DFT results

r²SCAN run on hexagonal SrAl2O4 in P6_3, hexagonal, neutral oxygen monovacancy, 6c site (0.09, 0.37, 0.51), under O-rich conditions finished: E_f = 6.38 eV
r²SCAN+rVV10 run on WMoSe4 in P-6m2, neutral Mo vacancy, Mo-rich finished: E_f = 6.09 eV
r²SCAN run on ZnTa2O6 in Pbcn, orthorhombic, neutral tantalum monovacancy, 4c site (0, 0.44, 0.25), under Ta-rich conditions finished: E_f = 15.51 eV
r²SCAN run on Mn3Sn2 in Pnma, orthorhombic, neutral manganese monovacancy, 4c site (0.09, 0.25, 0.12), under Mn-rich conditions finished: E_f = 0.23 eV